We ran B3LYP-D4/C-PCM with no outer waters on [NbO(C5H7O2)(OH)2(H2O)](aq) (distorted octahedral, singlet, ligand bound by 2 carbonyl O; ligand, in any protonation state: acetylacetonate) and found that its shortest bond length from Nb to the ligand's carbonyl O is 2.109 Å, its longest bond length from Nb to the ligand's carbonyl O is 2.114 Å, its bond length from Nb to oxo is 1.735 Å, its bond length from Nb to hydroxide is 1.953 Å and its bond length from Nb to water is 2.462 Å.